| Compound | Space group | System | Theory | Remark | Result |
|---|---|---|---|---|---|
| monoclinic Ga2Cs2As2O | C2/m | (110) face, 7.6 Å film | HISS+SOC | - | computed minimum direct band gap 2.290 eV |
| tetragonal WFe5Si4 | P4/mmm | (110) face, 5.8 Å film | PBEsol | - | N(E) within ~0.2 eV of EF 0.947 states/eV per atom |
| rhombohedral PdPtGe4 | R-3m | - | r2SCAN | - | N(E) within ~0.4 eV of EF 0.368 states/eV per atom |
| monoclinic HfLaBa2O6 | C2/m | neutral hafnium interstitial (Hf_i), 30-atom cell | HSE06 | doubtful: the average over energy may be far from the value at the Fermi level itself, and can even change the other way | N(E) within ~0.4 eV of EF 0.086 states/eV per atom |